Ba2 Cu1 Ga4 Ge3 (#115); r2SCAN; Im ε_inter at ħω = 3 eV: 17; Im ε_inter at ħω = 5 eV: 6.8
La1 Pt1 Sb1 (#194); r2SCAN+rVV10; Im ε_inter at ħω = 3 eV: 13; Im ε_inter at ħω = 5 eV: 8.1
Hf1 Ti3 Zn2 (#99); r2SCAN; Im ε_inter at ħω = 3 eV: 14; Im ε_inter at ħω = 5 eV: 5.6
Al3 Co1 Mn2 (#123); r2SCAN; Im ε_inter at ħω = 0.5 eV: 97; Im ε_inter at ħω = 0.75 eV: 56; Im ε_inter at ħω = 1 eV: 30; Im ε_inter at ħω = 1.25 eV: 26; Im ε_inter at ħω = 1.5 eV: 22; Im ε_inter at ħω = 2 eV: 17
As1 Bi2 Hf4 Sb1 (#164); r2SCAN; Im ε_inter at ħω = 0.5 eV: 53; Im ε_inter at ħω = 0.75 eV: 42; Im ε_inter at ħω = 1 eV: 34; Im ε_inter at ħω = 1.25 eV: 27; Im ε_inter at ħω = 1.5 eV: 21; Im ε_inter at ħω = 2 eV: 16
Os2 Si2 Yb1 (#139); r2SCAN; Im ε_inter at ħω = 3 eV: 10; Im ε_inter at ħω = 5 eV: 8.9
Cu1 Fe2 Ni5 (#139); r2SCAN; Im ε_inter at ħω = 3 eV: 13; Im ε_inter at ħω = 5 eV: 5.2
Al2 Si4 Sr3 (#12); r2SCAN; Im ε_inter at ħω = 0.5 eV: 28; Im ε_inter at ħω = 0.75 eV: 32; Im ε_inter at ħω = 1 eV: 23; Im ε_inter at ħω = 1.25 eV: 11; Im ε_inter at ħω = 1.5 eV: 7.7; Im ε_inter at ħω = 2 eV: 5.9